r2SCAN predicts that a neutral Mg-on-Au antisite (site 2 of 5) in MgMnAu14 (space group P4/mmm) (32-atom cell, from the pure elements) has an E_form of -1.46 eV.
TASK gives CaZn2TeO6 (space group #146) an electron effective mass m* of 0.42 mₑ.
HSE06 gives an Ag-for-Pt substitution in Sc3Ru2Pt (space group #164) (on 1 of 6 sublattice sites) a density of states N(E) averaged over approximately E_F ± 0.4 eV of 0.318 states/eV per atom.
HSE06 predicts that the Sc3Ru3BP2 (10-10) surface (space group #189) (thickness t = 5.6 Å) (remark: doubtful: it includes the strain energy of another functional's geometry) has a surface energy per unit area of 2.30 J m⁻².